Calculated properties

When Fe3NiB4 (Imm2) (+2.4% biaxial strain in the (010) plane) is calculated with PBEsol, the calculated band gap is 0.00 eV.